Compound & Space group & Theory & Formation energy per atom [eV atom⁻¹] \\
\hline
monoclinic HfZrO$_4$ & Pc & MACE-MPA-0+D3(BJ) (machine-learned potential) & -3.7 \\
monoclinic La$_3$AgAu$_3$Sn$_4$ & Cm & PET-MAD-S 1.6 (machine-learned potential) & -0.8 \\
orthorhombic WMoSSe$_3$ & Pmn2$_1$ & PBE+D3(BJ) & -0.7 \\
Ba4Ti2PtO10 & Cmce & SevenNet-l3i5 (machine-learned potential) & -2.6 \\